Simulation summary

Q: What does r2SCAN+rVV10 give for the etch step (*Si)GeH2Cl → *SiCl + GeH2(g) (GeH2 leaving) on Si(111) capped by a monolayer of H, one on each topmost Si (1.15 nm² supercell) (remark: this method missed its lab check on barriers; the products lie above the transition state; the saddle covers only part of the step)?
A: The activation energy E$_a$ is 1.76 eV and the overall activation energy with desorption included, taken as the largest climb from any state to a later one is 2.01 eV.

Q: What does HSE06-D3(BJ)//r2SCAN+rVV10 give for the etch step (*O)3Si(OH) + HF(g) → (*O)3SiF + H2O(g) (HF replacing OH) on amorphous SiO$_2$ with a free OH density of 1.4 nm⁻² (initial d(Si-O) = 1.62, 1.64, 1.64, 1.66 Å at the reacting Si, 1.62 Å bond broken, cell area 1.45 nm²) (remark: r2SCAN+rVV10 missed its lab check on barriers; one patch of a glass that a learned potential made; one site of one small amorphous model; other bonds change too; the surface is metastable, as it has a lower form)?
A: The activation barrier relative to the adsorbed reactants is 1.07 eV, the energy of the transition state with respect to the infinitely separated reactants is 0.70 eV and the energy barrier for the back reaction from the adsorbed product complex is 1.38 eV.